crystal  symmetry  case  functional  average hole effective mass (HSE06) [m_0]
Mg$_2$CaP$_2$  P$\bar{3}$m1  -  HSE06 with spin-orbit coupling where it matters, averaged at 300 K, over all directions  0.49
AlInMgP$_2$Se  Pc  carriers: holes  HSE06 with spin-orbit coupling where it matters, averaged at 300 K, over all directions  0.53